Compound & Space group & System & Theory & Result \\
\hline
ordered GaP$_{0.5}$As$_{0.25}$Sb$_{0.25}$ & I-4 & - & GFN1-xTB (tight binding) & lowest optical-branch frequency at the BZ center (negative for an imaginary mode) 60.15 1/cm \\
β-Sn & I4$_1$/amd & uniaxial strain ε = -0.5% along [001] & GGA-PBEsol & lowest optical-branch frequency at the BZ center (negative for an imaginary mode) 42.00 1/cm \\
Nb$_2$Pt$_3$ & Immm & - & HSE & lowest optical-branch frequency at the BZ center (negative for an imaginary mode) 83.75 1/cm \\
B$_6$C & R-3m & - & GGA-PBEsol & lowest optical-branch frequency at the BZ center (negative for an imaginary mode) 419.7 1/cm \\
NiPdZn5 & P4/mmm & - & GGA-PBEsol & lowest optical-branch frequency at the BZ center (negative for an imaginary mode) 83.01 1/cm \\
CsMg$_4$As$_3$ & P4/mmm & - & PET-OMAD-S (machine-learned potential) & lowest optical-branch frequency at the BZ center (negative for an imaginary mode) 41.83 1/cm; average lattice thermal conductivity at room temperature 1.816 W/mK; lattice contribution to the thermal conductivity normal to the c axis at room temperature 2.467 W/mK; c-axis κ$_{lat}$ at room temperature 0.516 W/mK; directionally averaged lattice thermal conductivity at room temperature without isotope scattering 1.863 W/mK \\
CrB-type YGe & - & +3.6% shear, axes [010] and [100] & LDA & lowest optical-branch frequency at the BZ center (negative for an imaginary mode) 108.6 1/cm \\
AgSnGaF$_6$ & P3 & - & r2SCAN+rVV10 & lowest optical-branch frequency at the BZ center (negative for an imaginary mode) 70.13 1/cm \\
PtNi3O6 & R3 & +2% biaxial strain in the (0001) plane & MACE-MPA-0 (machine-learned potential) & lowest optical-branch frequency at the BZ center (negative for an imaginary mode) 152.1 1/cm \\
Mn$_2$SnS$_4$ & Cmmm & +0.75% shear, axes [010] and [100] & MACE-MPA-0 (machine-learned potential) & lowest optical-branch frequency at the BZ center (negative for an imaginary mode) 70.87 1/cm \\
ordered PbS$_{0.25}$Se$_{0.5}$Te$_{0.25}$ & R3m & biaxial ε$_∥$ = +1.5%, (11-20) plane & HSE & lowest optical-branch frequency at the BZ center (negative for an imaginary mode) 24.55 1/cm \\
ordered Ba$_{0.25}$Ca$_{0.75}$Ge$_2$ & R32 & uniaxial strain ε = -1.5% along [0001] & GGA-PBEsol & lowest optical-branch frequency at the BZ center (negative for an imaginary mode) -42.24 1/cm \\